{"formula": "FeRhF6", "sg": "P-31c", "xc": "r²SCAN+U", "electron mass m* in the basal (ab) plane [m₀]": 7.3, "effective mass of electrons along the crystallographic c axis [m₀]": 3.6}